r2SCAN+rVV10 run on potassium iodide (110) [Fm-3m]/KSmS2(0001) [R-3m] stack, coincidence cell 3 finished: work of separation W_sep = 0.383 J/m2, shortest nearest-neighbor distance across the interface = 3.13 Å, interface dipole = 2.63 eV
r2SCAN+rVV10 run on platinum(100) [Fm-3m]/chromium nitride (100) [Fm-3m] stack (remark: this method failed a lab check: work of separation) finished: work of separation W_sep = 2.66 J/m2
r2SCAN+rVV10 run on sodium(110) [Im-3m]/copper(110) [Fm-3m] stack finished: work of separation W_sep = 1.51 J/m2, shortest nearest-neighbor distance across the interface = 2.76 Å, Φ(Na) − Φ(Cu) = -1.57 eV
r2SCAN+rVV10 run on ditungsten carbide (010) [Pbcn]/Nb3Pt(110) [Pm-3n] stack finished: work of separation W_sep = 5.28 J/m2, shortest nearest-neighbor distance across the interface = 2.13 Å